RPBE//rev-vdW-DF2 run on reaction Al(acac)(CH3)2* → Al(acac)(CH3)* + CH3* on Al/Ru-terminated RuAl(110), acac: acetylacetonate finished: activation energy (E_a) relative to the adsorbed reactant state = 0.05 eV, TS energy vs. gas-phase reactant = 0.10 eV
rev-vdW-DF2 run on reaction Rh(acac)(cod)* → Rh(acac)* + cod* on Rh(111) precovered with 5.1 H per nm², 1.57 nm² cell, acac: acetylacetonate, cod: 1,5-cyclooctadiene (remark: this method missed its lab check on clean surfaces' barriers; only an estimate, as no saddle converged) finished: activation energy (E_a) relative to the adsorbed reactant state = 1.96 eV
r2SCAN+rVV10//rev-vdW-DF2 run on CH3OH* dissociation into CH3* and OH* on O-precovered Ir(111) (9.7 O/nm²), 1.03 nm² cell (remark: the same calculation in rev-vdW-DF2 missed its lab check on clean surfaces' barriers; the layer rearranges into a higher form than its reference, and a lower one may exist; the barrier may be too high, as the path starts above the reactants' lowest state; the search may have missed a lower arrangement of the layer) finished: activation energy (E_a) relative to the adsorbed reactant state = 2.49 eV, E_a of the reverse step, with the products adsorbed apart as the reference = 1.84 eV
rev-vdW-DF2 run on the reaction Ni(EtCp)2* → Ni(cyclo[C(CHCH3)CHCHCHCH])(EtCp)* + H* on Al/Ni-terminated NiAl(110) precovered with 1.8 CH3CH(CH2)CH3 per nm², 1.64 nm² cell (remark: this method missed its lab check on clean surfaces' barriers) finished: activation energy (E_a) relative to the adsorbed reactant state = 0.81 eV
rev-vdW-DF2 run on conversion of surface-bound Mo((CH3)3CN)2Cl2 into Mo(CH3C(CH2)(CH3)N)((CH3)3CN)Cl2* and an adsorbed H atom on a (110) molybdenum surface with 14.3 coadsorbed Al atoms per nm², 1.75 nm² cell (remark: this method missed its lab check on clean surfaces' barriers; an adsorbed state may be short-lived; it may split as it lands) finished: activation energy (E_a) relative to the adsorbed reactant state = 0.97 eV
r2SCAN+rVV10//rev-vdW-DF2 run on SiH2I2* → SiHI2* + H* step on Si-terminated NbSi2(10-12) at a N(CH3)2 precoverage of 3.9 nm⁻², 1.53 nm² cell (remark: the same calculation in rev-vdW-DF2 missed its lab check on clean surfaces' barriers; an adsorbed state may be short-lived; it may split as it lands; the surface itself rearranges; the layer rearranges into a higher form than its reference, and a lower one may exist; only an estimate, as no saddle converged) finished: activation energy (E_a) relative to the adsorbed reactant state = 0.33 eV
RPBE//rev-vdW-DF2 run on reaction Si3H8* → SiH3SiH2* + SiH3* on Si-terminated Mo3Si(110) whose surface already holds 3.7 N(CH3)2 per nm², 1.35 nm² cell (remark: the layer rearranges into a higher form than its reference, and a lower one may exist; an adsorbate has partly split; the search may have missed a lower arrangement of the layer) finished: activation energy (E_a) relative to the adsorbed reactant state = 0.38 eV, E_a of the reverse step, with the products adsorbed apart as the reference = 0.77 eV
RPBE//rev-vdW-DF2 run on dissociation of adsorbed Si2Cl6 into adsorbed SiCl2SiCl3 and Cl on CO-precovered Ni/Si-terminated NiSi(111) (6.9 CO/nm²), 1.16 nm² cell (remark: the surface itself rearranges; the barrier may be too low, as DFT didn't follow the whole path; the reactant is unbound in this method, so this means little) finished: activation energy (E_a) relative to the adsorbed reactant state = 1.72 eV
r2SCAN+rVV10//rev-vdW-DF2 run on the reaction Rh(CH2CHCH2)(CO)2* → Rh(CH2CCH2)(CO)2* + H* on Si-terminated MnP-type RhSi(011) (axes b < a < c) precovered with 7.6 Cl per nm², 1.58 nm² cell (remark: the same calculation in rev-vdW-DF2 missed its lab check on clean surfaces' barriers; the layer rearranges into a higher form than its reference, and a lower one may exist; the barrier may be too low, as DFT didn't follow the whole path) finished: activation energy (E_a) relative to the adsorbed reactant state = 1.11 eV, TS energy vs. gas-phase reactant = -0.36 eV, E_TS(covered) − E_TS(clean), both relative to the gas phase = 0.82 eV
rev-vdW-DF2 run on the reaction SiCH3* → CH3* + Si* on Al/Cu-terminated η2-CuAl(001) (axes b < c < a) (remark: this method missed its lab check) finished: activation energy (E_a) relative to the adsorbed reactant state = 0.83 eV
RPBE//rev-vdW-DF2 run on HCOOH* → CHOH* + O* on Ru(0001) already carrying 2.9 × 10¹⁴ CH2CHCH2/cm², 1.02 nm² cell finished: activation energy (E_a) relative to the adsorbed reactant state = 1.02 eV, E_TS(covered) − E_TS(clean), both relative to the gas phase = 0.34 eV
rev-vdW-DF2 run on the reaction Ni(C2H5)Cl* → Ni(C2H4)Cl* + H* on Ni(111) (remark: this method missed its lab check) finished: activation energy (E_a) relative to the adsorbed reactant state = 0.56 eV